DFT-r2SCAN predicts that La2Cu5Ga [Cmcm] has an absorption of a small sphere in water (400 to 700 nm) of 21 μm²/μm³ and an absorption of a small sphere in water (700 to 1350 nm) of 4.5 μm²/μm³.